With ωB97M-V//ωB97X-D3(BJ), we obtain for the gas-phase dissociative electron attachment e⁻ + HfMeCl3 → HfCl3⁻ + CH3 (remark: not checked against measurements) a thermodynamic energy threshold E_thr at 0 K of 2.07 eV. Calculations on an unsupported nanowire of diameter 1.2 nm with its axis along [100], made of cobalt disilicide (space group Fm-3m) (48 atoms per unit cell, composition Co₁₆Si₃₂) with PBEsol on rescaled r2SCAN geometries (remark: functionals differ widely on its moments; its moments gain little, and may vanish with more k-points) yield a largest local magnetic moment on any atom of 0.00 μB. With DD-r2SCAN + one-dimensional multiphonon theory with HSE06 coupling, we obtain for sulfur incorporated on the oxygen sublattice neighboring an oxygen monovacancy in low quartz (silica) (spin-polarized, total moment 0 μB at charge state 0 and 1 μB at charge state -1) (remark: the same atoms are lower as another defect; the carrier changes its orbital on the way; from an extrapolated curve; other routes probably dominate; such values missed their lab check badly, and real capture can be far faster) a direct MPE electron capture cross section at 300 K (initial charge 0) of 4.7e-17 cm². With ωB97X-D3(BJ), we obtain for a ligand-exchange intermediate for GaF₃(g) + BH₃(g) → GaHF₂(g) + BH₂F(g) (singlet state, after bond formation but before bond cleavage) a Ga-F internuclear distance for the bond broken in going from reactants to products of 1.93 Å, a Ga-F Mayer bond order (bond broken by the reaction) of 0.49, a B-H internuclear distance for the bond broken in going from reactants to products of 1.39 Å, a B-H Mayer bond order (bond broken by the reaction) of 0.47, a d(Ga–H) for the bond formed by the reaction of 1.68 Å and a Mayer bond order for the gallium–hydrogen bond established in the course of the reaction of 0.49. With HSE06 on r2SCAN+rVV10 geometries, we obtain for HfO₂ with the monoclinic P21/c structure and 6.25% cationic substitution by Ti (on a (111) polar-phase template at +3% epitaxial strain, in its own energetically favored orientation, one Hf₃₀Ti₂O₆₄ quasirandom configuration) (remark: not checked against measurements) a theoretical bandgap energy (counting any defect levels) of 4.80 eV. Calculations on a silicon-on-yttrium antisite defect in yttrium monosilicide (space group Cmcm) (most stable configuration found) with RPBE + dilute-defect thermodynamics with r2SCAN vibrations (remark: not checked against measurements) yield a lg c_d at thermal equilibrium, 400 °C, stoichiometric material, c_d per lattice site of -17.1, a lg c_d at thermal equilibrium, 400 °C, +0.2 at.% Si off stoichiometry, c_d per lattice site of -2.9 and a lg c_d at thermal equilibrium, 400 °C, +0.2 at.% Y off stoichiometry, c_d per lattice site of -39.8. Calculations on the gas-phase reaction VCl4 + H2O → VCl3(OH) + HCl with PBE0-D3(BJ) (remark: not checked against measurements; the barrier from the reactants' complex may be much higher) yield a single-step enthalpy barrier at 298 K from separated reactants of 33.4 kJ/mol and an Eyring activation entropy of one step at 298 K and 1 bar, with separated reactants as reference of -138 J/(mol K). With r2SCAN+rVV10, we obtain for the reaction O-H* + Mo(MeCp)(CO)2(NO) → O-Mo(CO)2(NO)* + MeCpH (Mo(MeCp)(CO)2(NO) = dicarbonyl(methylcyclopentadienyl)(nitrosyl)molybdenum) at a full inhibitor layer of bis(dimethylamino)dimethylsilane (bound by SiMe2(NMe2)2 + H* → SiC4H12N* + C2H7N; 1.8 per nm²) on amorphous Al2O3 with 7.2 OH per nm² (1.11 nm² cell) (remark: an unconfirmed saddle; one patch of a glass that a learned potential made; the slab has a lower form) a transition-state Bader charge of the reacting O atom of -1.43 e, a transition-state Bader charge of the reacting H atom of 0.32 e, a transition-state Bader charge of the reacting Mo atom of 1.73 e and a transition-state Bader charge of the reacting C atom of -0.13 e. With rev-vdW-DF2, we obtain for an ordered monolayer of the phosphonic acid C18H39O3P (R-PO(OH)2 → RPO3* + H2, R = octadecyl) on clean (100) facet of TiN (Γ = 4.48 molecules nm⁻², 2/cell) (remark: this kind of calculation missed its lab check; such tilts were far too large; includes a rearrangement of the surface) an average chain tilt angle with respect to the surface normal of 36.5 degrees. Calculations on the aqueous cleavage of the Si-N bond of SiF3-NHSiH3 (a cluster model of silicon nitride) by water (helped by acetic acid) (3 further explicit waters, etchant at 1 mol/L, associative path) with ωB97M-V/C-PCM//B3LYP-D4 (remark: this method missed its lab check) yield a G(reactant complex) − G(separated reactants) at 25 °C of 26.3 kJ/mol, a ΔG(INT1, adduct) at 25 °C relative to separated reactants of 12.9 kJ/mol, a relative Gibbs energy of the adduct INT2 (25 °C, separated reactants as zero) of 20.3 kJ/mol, a G(TS3, 2 H transfers) − ΣG(isolated reactants) at 25 °C of 39.5 kJ/mol, a relative Gibbs energy of intermediate 3 (adduct, 25 °C, separated reactants = 0) of -6.7 kJ/mol and a ΔG of the product complex vs. separated reactants (25 °C) of -34.1 kJ/mol. Calculations on a Ga atom (bonded to 4 O; to 5 O without the defect; 3.01 Å from the defect) at an O vacancy holding one H (charge +1; as H on metal; the missing O was bonded to 1 Ga and 3 Zn; nearest metals Zn at 1.8 Å, Zn at 1.9 Å, Zn at 2.6 Å, Ga at 3.0 Å and In at 3.4 Å) in amorphous InGaZnO4 with r²SCAN (remark: not checked against measurements; a learned potential made the glass; without the cell's charged background, about 0.2 eV higher per unit of positive charge; with the core hole its sign may differ) yield a ΔE_B(Ga 1s, initial state) with respect to the pristine-film Ga average of 0.03 eV and an initial-state chemical shift of the Ga 1s XPS binding energy from the same atom's defect-free value of -0.06 eV. Calculations on tetragonal (P42/nmc) HfO2 (clamped to the polar phase's (011) plane at -1% biaxial strain, in its own lowest orientation) with r²SCAN (remark: not checked against measurements; the tetragonal cell is distorted, and is tetragonal only on average) yield a one third of the trace of the optical dielectric tensor of 4.70. With binary-encounter-Bethe (BEB) theory on Hartree-Fock orbitals with an ωB97M-V threshold, we obtain for gaseous SrI2 (name: strontium diiodide) (remark: not checked against measurements) a 70 eV total electron ionisation (EI) cross-section of 15.0 Å², a 100 eV total electron ionisation (EI) cross-section of 13.3 Å², a 200 eV total electron ionisation (EI) cross-section of 9.31 Å², a 500 eV total electron ionisation (EI) cross-section of 4.96 Å² and a 1000 eV total electron ionisation (EI) cross-section of 2.89 Å². With r2SCAN+rVV10//rev-vdW-DF2, we obtain for the surface reaction Al(N(CH₃)₂)3Cl(ads) → Al(N(CH₃)₂)2Cl(ads) + N(CH₃)₂(ads) on IrAl(110) with mixed Al/Ir termination (remark: this method puts whole depositions too far uphill) a Δ_rE for separately adsorbed species of -0.49 eV. Calculations on an O atom (bonded to 3 In and 1 Zn; 2.68 Å from the defect) at an O vacancy holding one H (charge -1; as H on metal; the missing O was bonded to 3 In and 1 Zn; nearest metals In at 1.8 Å, In at 2.0 Å, Zn at 2.1 Å, In at 3.2 Å and In at 3.4 Å) in amorphous In-Zn oxide (In:Zn = 2:1) with HSE06 on r2SCAN geometries (remark: such values missed their lab check; a learned potential made the glass; it may ionize in a larger cell; metals trap two of the electrons, and in HSE06 such forms are almost never as stable as charge +1; includes a lasting rearrangement of the glass) yield a ¹⁷O quadrupolar coupling constant C_Q of -1.42 MHz. With r²SCAN, we obtain for Cl on O's site next to a vacancy of O in bixbyite In2O3 (space group Ia-3) (in the lowest form on its migration path) (remark: a rival form or path lies close; not checked against measurements) a ΔV_rel (q = +3, E_F = E_V) of 15.9 Å3 and a V_rel (q = +3, E_F = CBM) of 32.1 Å3. With ωB97M(2)//PBE0-D3(BJ), we obtain for the gas-phase reaction [MoI4]2 → 2 MoI4 (remark: not checked against measurements; a ground state's spin is unsure) a ΔH_diss(298 K) of 62.6 kJ/mol. With transition-state theory on rev-vdW-DF2//r2SCAN+rVV10, we obtain for pentakis(dimethylamido)tantalum adsorbed on a full inhibitor layer of acetylacetone (enol) (bound by Hacac → C5H7O2* + ½ H2; 2.5 per nm²) on Ru (0001), bare (in-plane cell area 1.57 nm²) (remark: not checked against measurements; with estimated vibrations) an Arrhenius activation energy of molecular desorption at 250 °C of 0.79 eV, a common logarithm of k_des in s⁻¹ for the molecularly adsorbed species leaving intact at 150 °C of 10.2 and a common logarithm of k_des in s⁻¹ for the molecularly adsorbed species leaving intact at 250 °C of 12.0. Calculations on the gas-phase reaction Pb(OEt)4 → PbH(OEt)3 + MeCHO with r2SCAN-D4//PBE0-D3(BJ) (remark: not checked against measurements) yield a ΔH_rxn at 298 K of 60.2 kJ/mol. Calculations on Al(CH₂CHCH₂)(C₂H₅)* dissociation into Al(CH₂CHCH₂)* and C₂H₅* on the Al/Rh-terminated RhAl(110) surface with RPBE//rev-vdW-DF2 (remark: this method puts whole depositions too far uphill; a bond is so stretched that an adsorbate may be little more than its pieces) yield a Δ_rE for separately adsorbed species of 0.38 eV. With r2SCAN+rVV10, we obtain for the etch step (*N)2(*NH)SiH + HF(g) + H2O(g) → (*N)2SiHF···*NH2 + H2O(g) (HF adding across the Si-N back bond (to *NH), with H2O as the proton's relay) on β-Si₃N₄(0001) (NH₂: 6.0 nm⁻², NH: 6.0 nm⁻²) (A_cell = 1.50 nm²) a highest occupied energy level of the slab relative to vacuum after the reaction step and removal of any gaseous product of -4.47 eV, a vacuum-aligned lowest unoccupied level of the product slab, free of gaseous products of -0.68 eV and a Δμ_⊥ per cell (outward positive, post-step minus pre-step surface, any gas product gone) of -0.13 e Å. Calculations on antipolar Pbca-Hf₀.₅Zr₀.₅O₂ with 6.25% of the host cations replaced by titanium (on a (111) polar-phase template at +1% epitaxial strain, in its own energetically favored orientation, one Hf₁₅Zr₁₅Ti₂O₆₄ quasirandom configuration) with GGA-PBEsol (remark: not checked against measurements) yield a shortest edge length of the pseudo-cubic unit cell of 5.016 Å, a second-longest pseudocubic lattice parameter of 5.064 Å and a length of the longest pseudocubic cell edge of 5.245 Å. With B2GP-PLYP-D3(BJ)//ωB97X-D3(BJ), we obtain for the gas-phase dissociative electron attachment e⁻ + Al(CH2tBu)Cl2 → AlCl2 + CH2tBu⁻ (remark: not checked against measurements) a thermodynamic energy threshold E_thr at 0 K of 3.35 eV. With transition-state theory on optB88-vdW//r2SCAN+rVV10 (no better than guessing on published processes), we obtain for the initial uptake of tetrakis(dimethylamido)hafnium after the inhibitor trimethoxy(propyl)silane (100 Pa; a full layer wherever it stays) on bare Pt(111) versus amorphous HfO2 with 6.7 OH per nm² (precursor at 10 Pa) (remark: r2SCAN+rVV10 missed its lab check on sticking probabilities; first steps on ideal surfaces, not a film's selectivity; one patch of a glass that a learned potential made; the limits are for a further step that takes 1 s or no time; this approach missed its lab check on selectivity; uptake on Pt(111) is rough) a lower estimate of log10 of the relative uptake rate, Pt(111) vs. HfO₂, at T = 150 °C of 8.4 and a maximum log10 ratio of uptake rates, Pt(111) over HfO₂, at 150 °C (upper bound) of 18.7.